Crystal, System, Method, Remark, "As 3d5/2 BE (vs. E_vac of the adsorbate-free surface, one-point calibration to experiment) [eV]"
F-terminated m-HfO2(-111) (18.3 F nm⁻²), "As atom (bonded to 3 H, and to Hf of the surface) of intact adsorbed AsH3, coverage 0.76 per nm²", PBEsol ΔSCF on r2SCAN+rVV10 geometries, "its lab check passed, but had no case like this; the surface is metastable, as it has a lower form; its calibration, in a metal, may not carry over; a bond of the surface opens", 49.07
clean GaAs(110), "As atom (bonded to 3 H, and to Ga of the surface) of intact adsorbed AsH3, coverage 0.74 per nm²", HSE06 ΔSCF on r2SCAN+rVV10 geometries, "its lab check passed, but had no case like this; its calibration, in a metal, may not carry over", 48.17